crystal	symmetry	method	formation energy per atom [eV atom⁻¹]
ordered ZnS0.5Se0.5	Pmn21, #31	PBE+D3(BJ)	-0.75
Bi4O3S3	C2	PBE+D3(BJ)	-0.78
Ti2ZrMoC4	C2/m, #12	MACE-MPA-0 (machine-learned potential)	-0.65
Na6S5O	P3, #143	MACE-MPA-0 (machine-learned potential)	-0.92